r2SCAN run on orthorhombic CrAlGe (Fdd2) finished: volume = 14.7 Å3/atom